{"formula": "BaFeRhO6", "sg": "P312, trigonal", "case": "at a pressure of 3 GPa", "xc": "PBEsol", "remark": "doubtful", "cell parameter a [angstrom]": 5.049, "unit cell dimension c [angstrom]": 5.427, "density [g/cm^3]": 5.434, "average distance from each atom to its closest neighbor [angstrom]": 1.920, "distance from oxygen to the closest atom in its first coordination shell [angstrom]": 1.823, "distance from oxygen to the furthest atom in its first coordination sphere [angstrom]": 1.921}